Vanadium (V, which isn't a vacancy) on Si's site in Si2CN4 (Aea2) was studied in r²SCAN, where its V–N nearest-neighbour bond length for charge -2 equals 2.01 Å and its V off-site displacement, q = -2 equals 0.39 Å.